When a substitutional Ir impurity at the Ru site in Ba2LaRuO6 (space group P-1) (sublattice concentration 1/4) is calculated with r2SCAN+rVV10 (remark: not the ground state; doubtful: it includes the strain energy of another functional's geometry), the substitution energy is 1.27 eV.
When Hf5Mn4Ga (space group P4/mmm) is calculated with GGA-PBEsol, the heat of formation is -0.23 eV/atom.
We ran vdW-DF2 on ZnBi2O6 (space group P-31m) (remark: doubtful: it includes the strain energy of another functional's geometry) and found that its heat of formation is -0.91 eV/atom.
When a neutral Ni-site vacancy in Zr2Fe3Ni (space group P63/mmc) (cell size N_atoms = 36) is calculated with PBEsol+DMFT, the maximum dynamically screened moment of a d shell in the paramagnetic state is 0.945 μB and the largest instantaneous d-shell moment m_inst is 1.993 μB.
We ran PET-MAD-S 1.6 (machine-learned potential) on a neutral interstitial C atom in Au4Al3 (space group I4/mmm) (35-atom simulation cell, with respect to the elemental phases) and found that its formation enthalpy is 1.49 eV.
When an Ir4Zn5(110) slab (space group I4/mmm) (t_film = 11.2 Å) is calculated with r²SCAN, the average nearest-neighbor distance ⟨dNN⟩ is 2.572 Å, the geometric slab thickness excluding atomic radii is 10.01 Å and the shortest interatomic distance d_min is 2.488 Å.
We ran HSE06 on Co2PtSi2 (space group P4/mbm) and found that its calculated E_gap is 0.00 eV.
We ran HSE06 on HP2-silicon disulfide and found that its calculated largest spacing between adjacent energy levels near the Fermi level is 3.860 eV and its calculated energy gap between occupied and unoccupied states is 3.860 eV.
We ran r2SCAN+rVV10 on a substitutional Re impurity at the Ga site in MnGaGe (space group P4/nmm) (sublattice concentration 1/8) and found that its electronic DOS in a window of about ±0.4 eV centered on the Fermi energy is 0.413 states/eV per atom, its spin polarization near EF is -13.02 %, its net μ_spin per cell is 24.79 μB and its maximum site-projected spin moment is 3.385 μB.
In experiments on bulk LuPO4 (I41/amd), the band gap is 8.27 eV (approximate). We ran HISS on a scheelite lutetium phosphate(001) slab (t_film = 13.7 Å) and found that its calculated direct gap Eg,dir is 7.674 eV.
When a MgSc2Zn(110) slab (space group P4mm) (t_film = 4.4 Å) is calculated with AM05, the electronic DOS in a window of about ±0.2 eV centered on the Fermi energy is 1.257 states/eV per atom.
We ran LDA on TiTaNbIr (space group F-43m) and found that its electronic DOS in a window of about ±0.2 eV centered on the Fermi energy is 0.763 states/eV per atom and its average band velocity magnitude at EF is 3.936 10⁵ m/s.
We ran r2SCAN+SOC on the (11-20) surface of ZrNb2WN4 (space group P3m1) (7.4 Å film) and found that its electronic DOS in a window of about ±0.2 eV centered on the Fermi energy is 0.397 states/eV per atom.
We ran r²SCAN on a substitutional Cd impurity at the Mg site in Mg2Sc6CO (space group Fm-3m) (sublattice concentration 1/6) and found that its a-axis lattice constant is 9.078 Å, its average distance from the impurity site to the 12 nearest atoms is 3.189 Å and its atomic volume change ΔΩ/Ω0 is -0.658 %.
When a substitutional La impurity at the Ta site in Ta2GaC MAX phase (sublattice concentration 1/16) is calculated with HSE06, the substitution energy is 2.68 eV.
When Hf6B3N2 (space group C2/m) is calculated with GGA-PBEsol, the heat of formation is -1.07 eV/atom.
We ran r2SCAN+D3(BJ) on H substituting for O (site 1 of 6) in Y4Zr3O12 (space group P-1) (1 in 24) and found that its net μ_spin per cell is 1 μB and its maximum site-projected spin moment is 0.199 μB.
When a neutral Ag-site vacancy in TiAgAl2 (space group P4mm) (32-atom simulation cell, with respect to the elemental phases) is calculated with SG4 (remark: doubtful: it includes the strain energy of another functional's geometry), the formation enthalpy is 1.16 eV.
When Bi substituting for S in 1T-PtS2 (space group P-3m1) (1 in 18) is calculated with r2SCAN+D3(BJ) (remark: doubtful), the net μ_spin per cell is 0.407 μB and the maximum site-projected spin moment is 0.058 μB.
When CaCoNiSi2 (space group I-4m2) is calculated with r²SCAN, the electronic DOS in a window of about ±0.4 eV centered on the Fermi energy is 0.612 states/eV per atom.
When a neutral Bi vacancy in PdNiIn2Bi (space group P3m1) (30-atom cell) is calculated with GGA-PBEsol, the electronic DOS in a window of about ±0.4 eV centered on the Fermi energy is 0.477 states/eV per atom.
We ran r²SCAN on a TaMo7(10-10) slab (space group R-3m) (t_film = 5.1 Å) and found that its workfunction is 4.08 eV.
When FeSeO3F (space group P21/c) is calculated with r2SCAN+rVV10 (remark: not the ground state), the maximum site-projected spin moment is 4.061 μB.
When Hf3Se4 (space group C2/m) is calculated with GGA-PBEsol, the softest optical mode frequency at q = 0 (negative if unstable) is 80.26 cm-1.
When RuRh2Co2Al5 (space group Cm) is calculated with r²SCAN, the electronic DOS in a window of about ±0.4 eV centered on the Fermi energy is 0.206 states/eV per atom.
We ran r²SCAN on a V8Cr(100) slab (space group I4/mmm) (t_film = 17.7 Å) and found that its workfunction is 3.79 eV.
We ran r²SCAN on the neutral Ni self-interstitial in RuNi3Si8 (space group Fmmm) (cell size N_atoms = 24) and found that its maximum host-atom displacement Δr_max is 0.112 Å.
When a substitutional Nb impurity at the Ta site in TaIr2 (space group Pnma) (sublattice concentration 1/8) is calculated with GGA-PBEsol, the substitution energy is 0.22 eV.
When a neutral B interstitial in Ti3Te (space group Pm-3n) (32-atom cell, Ti-rich) is calculated with vdW-DF3-opt2 (remark: doubtful: it includes the strain energy of another functional's geometry), the formation enthalpy is 1.65 eV.
When a MnFe4PtNi4(110) slab (space group P4mm) (t_film = 3.6 Å) is calculated with GGA-PBEsol, the workfunction is 4.78 eV.
When a (001)-oriented surface of AgBO2 (silver metaborate) (space group C2/c) (t_film = 3.8 Å) is calculated with HSE06, the CBM depth below vacuum is 2.89 eV.
When Nb3MoN4 (space group P-6m2) is calculated with MS2, the electronic DOS in a window of about ±0.4 eV centered on the Fermi energy is 0.333 states/eV per atom.